First-principles data

LAK with a full core hole on r²SCAN geometries predicts that an O atom (neighbours Ga at 1.85 Å (which has 4 O), Zn at 1.95 Å (5 O), Ga at 2.00 Å (5 O)) in InGaZnO4 (amorphous) (quenched structure 6, no defects, broadening of 1 eV, energy axis shifted so the ZnO peak matches experiment) (remark: not checked against measurements; a learned potential made the glass) has a σ_peak (O K-edge absorption, 1st of 3 peaks) of 0.88 Mb, an oxygen K-edge photoabsorption cross section at peak 2 of 3 of 0.93 Mb and a σ_peak (O K-edge XAS, peak 3 of 3) of 0.46 Mb.